Simulation summary

| Crystal | System | Functional | Remark | Initial-state O 1s core-level shift (CLS) from the mean O binding energy in the defect-free film [eV] | Initial-state ΔBE(O 1s) vs. the same atom without the defect [eV] |
|---|---|---|---|---|---|
| amorphous InGaZnO4 generated with a cooling rate of 270 K/ps | O atom (bonded to 1 In, 2 Ga and 1 Zn; to 1 In, 1 Ga and 1 Zn without the defect; 2.67 Å from the defect) at an O vacancy holding one H (charge +1; as H on metal; the missing O was bonded to 1 In and 2 Zn; nearest metals Zn at 1.8 Å, In at 2.2 Å, Zn at 2.3 Å, In at 2.8 Å and Ga at 3.1 Å) | r²SCAN | not checked against measurements; a learned potential made the glass; includes a lasting rearrangement of the glass; without the cell's charged background, about 0.2 eV higher per unit of positive charge; with the core hole its sign may differ | 0.18 | -0.04 |